* amorphous Al2O3 with 7.2 OH per nm²: r2SCAN+rVV10 (remark: one small patch, and a learned potential made the glass; the surface is metastable, as it has a lower form; a thin slab's edges, which may be those of its other face) vacuum-aligned VBM energy -6.72 eV, conduction-band minimum (CBM) referenced to vacuum -2.13 eV
* gas-phase addition MoO2(acac)2 + HCl → MoO(acac)2(OH)Cl, acac: acetylacetonate: transition-state theory with Eckart tunneling on ωB97M-V//ωB97X-D3(BJ) (remark: not checked against measurements; part of the path wasn't followed, so the barrier may be higher; may be far slower at low pressure) log10(k∞/cm³ molecule⁻¹ s⁻¹) at 100 °C -24.9, log10(k∞/cm³ molecule⁻¹ s⁻¹) at 200 °C -22.6, log10(k∞/cm³ molecule⁻¹ s⁻¹) at 300 °C -21.1, log10(k∞/cm³ molecule⁻¹ s⁻¹) at 400 °C -20.1